1. Pt2Zr3Hf (P4mm): PET-OMAD-S (machine-learned potential) lowest ω_opt(Γ) (< 0 if imaginary) 70.65 cm^-1
2. PbCaBa2S4 (P2/m): PBEsol Voigt–Reuss–Hill shear modulus 28.58 GPa, E_Hill 72.58 GPa, Poisson's ratio (Hill) 0.270, polycrystalline longitudinal sound velocity 4.319 km/s, polycrystalline shear wave velocity 2.425 km/s